amorphous Ga-Zn oxide (Ga:Zn = 1:2), O atom (neighbours Ga at 1.85 Å (which has 4 O), Zn at 1.94 Å (4 O), Zn at 2.08 Å (4 O), Zn at 2.24 Å (4 O); 2.65 Å from the defect) at interstitial H (charge -1; as H on metal; nearest metals Zn at 1.6 Å, Zn at 1.7 Å, Zn at 2.9 Å, Ga at 3.0 Å and Zn at 3.2 Å) / r2SCAN (remark: not checked against measurements; a learned potential made the glass; usually not the lowest form at this charge; without the cell's charged background, about 0.2 eV higher per unit of positive charge; with the core hole its sign may differ) / initial-state O 1s core-level binding energy shift relative to the O average in the defect-free film: 0.10 eV / defect-induced initial-state shift in the O 1s binding energy of the same atom: -0.57 eV